DFT results

Within SevenNet-0 (machine-learned potential), SnNi10Ge in No. 12 is found to have a cell volume per atom of 11.7 Å^3/atom.